## ScInBiO₂ (space group I4mm)
r2SCAN results
mean density of states in a window of roughly ±0.4 eV centred on E_F: 0.194 states/eV per atom
mixing energy relative to Sc₂BiO₂ and In₂BiO₂ in the I4/mmm structure: 4.471 meV atom⁻¹

## CaY₈ (space group I4/mmm), (1 1 0) surface plane, 7.5-Å-thick slab
r2SCAN+SOC results
workfunction: 2.8 eV

## NaAu₃HfTe₄ (space group P-43m), neutral missing sodium atom, calculated in a cell of 36 atoms
r2SCAN results
average nearest-neighbor outward relaxation at the defect site: -0.197 angstrom
max. displacement of host atoms: 0.197 angstrom

## Au₄Ag₃Sn₂ (space group C2/m)
PBEsol results
computed band-gap energy: 0.0 eV

## 211 MAX phase Nb₂AlC, aluminum-site silver, 1 out of 8
HSE06 results
mean density of states in a window of roughly ±0.4 eV centred on E_F: 0.332 states/eV per atom

## Mg₄Ag₃Ge (space group R-3m), (11-20) surface plane, 11.6-Å-thick slab
HSE06 results
computed band-gap energy: 0.0 eV

## Zn₂InAl₂ (space group I4/mmm), (1 0 0) surface plane, 4.0-Å-thick slab
BEEF-vdW results
surface energy: 0.8 J/m^2

## BiRhBr₆ (space group C2)
r2SCAN+D3(BJ) results
electron effective mass: 1.36 mₑ

## Rb₂PbGe₂Se₄ (space group C2/m)
PET-OMat-S (machine-learned potential) results
Hill-averaged shear modulus G_H: 9.69 GPa
E_Hill: 25.00 GPa
highest Γ-point phonon frequency of the simulation cell: 217.8 cm^-1
Poisson's ratio (Voigt–Reuss–Hill average): 0.291
polycrystalline longitudinal sound velocity: 2.579 km/s
transverse sound velocity v_t of the polycrystalline aggregate: 1.401 km/s

## Fe9Al8In4 (space group P1)
PBEsol results
volume: 14 Å^3/atom

## strontium peroxide (SrO₂) (space group Immm), (0 0 1) surface plane, 9.7-Å-thick slab
r2SCAN results
E_vac − E_VBM: 3.6 eV

## Zr5Al2Sn (space group Fmmm), Hf substituting for Zr (14-fold site), 1 in 20
r2SCAN results
length of lattice vector a: 10.43 angstrom
cell parameter along the b axis: 10.44 angstrom
unit cell dimension c: 12.55 angstrom
average distance from the dopant site to its 14 nearest neighbors: 3.190 angstrom
atomic volume change ΔΩ/Ω_0: -0.210 %

## Ti2Mo (space group I4/mmm), (001) surface, 14.1 Å film
TM results
remark: doubtful: it includes the strain energy of another functional's geometry
surface energy: 1.8 J/m^2

## Nb₂MoGe₆ (space group C222), (0 0 1) surface plane, 6.7-Å-thick slab
HSE06 results
mean density of states in a window of roughly ±0.2 eV centred on E_F: 0.644 states/eV per atom

## SrMgPd2 (space group R-3m)
PET-MAD-S 1.6 (machine-learned potential) results
lowest zone-center optical phonon frequency (negative if imaginary): 87.48 cm^-1

## Ca₃CuN₂O (space group P4/mmm), (1 1 0) surface plane, 4.9-Å-thick slab
r2SCAN results
workfunction: 3.2 eV

## LiLa2FeO6 (space group R-3), Ta substituting for La, 1 in 8
r2SCAN results
remark: not the ground state
computed largest energy gap near the Fermi level: 0.995 eV
computed energy of the lowest unoccupied state relative to the highest occupied state: 0.000 eV

## Ta2O5 (space group Cmmm), Ir substituting for Ta, 1 in 8
r2SCAN results
net spin magnetization integrated over the cell: 2 μ_B

## IrRh₃ (space group Pm-3m), (1 1 1) surface plane, 10.9-Å-thick slab
HSE06 results
mean density of states in a window of roughly ±0.2 eV centred on E_F: 1.001 states/eV per atom

## In3AlAs2Sb2 (space group R3m), Ga substituting for In (next to 1 As and 3 Sb), 1 in 12
HSE06 results
remark: doubtful: it includes the strain energy of another functional's geometry
ΔE_sub: -0.3 eV

## ordered Mg₀.₅Zn₀.₅La (space group P4/mmm), (1 1 0) surface plane, 8.0-Å-thick slab
HSE06 results
computed band-gap energy: 0.0 eV

## BaMgPtGe2 (space group I-4m2), (100) surface, 8.8 Å film
HSE03 results
computed band-gap energy: 0.0 eV

## Zr₃MoRh₂ (space group P4/mmm), zirconium-site niobium (14-fold site), 1 out of 12
LDA results
mean density of states in a window of roughly ±0.4 eV centred on E_F: 0.704 states/eV per atom

## tantalum disulfide (TaS₂) (space group R-3m), tantalum-site scandium, 14.3% Sc-doped
HSEsol results
remark: doubtful: the cells may differ in a second way, such as a distortion that only some of them made, so their differences needn't come from the stated change
mean density of states in a window of roughly ±0.4 eV centred on E_F: 0.245 states/eV per atom

## HfRe₃S₄Te₄ (space group R3m), neutral interstitial hafnium, 24-atom host supercell, chemical potentials taken from the elemental phases
MACE-MPA-0 (machine-learned potential) results
defect formation energy: 0.3 eV

## WMo₂Ru₃ (space group P-6m2)
PET-OMat-S (machine-learned potential) results
elastic stiffness c44: 97.25 GPa
Poisson's ratio (Voigt–Reuss–Hill average): 0.350
polycrystalline longitudinal sound velocity: 5.445 km/s
transverse sound velocity v_t of the polycrystalline aggregate: 2.616 km/s
Debye characteristic temperature from elastic data: 356.2 K

## ScPtAg (space group P4/nmm), neutral Ag vacancy, 24-atom cell
r2SCAN results
average nearest-neighbor outward relaxation at the defect site: -0.059 angstrom
max. displacement of host atoms: 0.151 angstrom

## SrTlSCl (space group R3m), sulfur-site nitrogen, 1 out of 7
PBEsol+SOC results
remark: doubtful: differences from other cells or methods may come from unequal k-meshes, smearings or other settings
maximum atom-resolved spin moment: 0.493 μ_B

## Mg₄HfZr₃Rh₄Ga₄ (space group P-43m)
r2SCAN results
heat of formation: -0.6 eV per atom

## Mn23C6 (space group Fm-3m), Ge substituting for C, 1 in 6
PBEsol results
remark: doubtful
ΔE_sub: 2.6 eV

## Cr₂ZrS₄ (space group C2/m), (0 0 1) surface plane, 10.8-Å-thick slab
PBEsol results
workfunction: 4.5 eV

## Mg₂CdSe₃ (space group Cc), selenium-site arsenic (site 3 of 3), 5.56% As-doped
PBEsol results
net spin magnetization integrated over the cell: 1 μ_B
maximum atom-resolved spin moment: 0.333 μ_B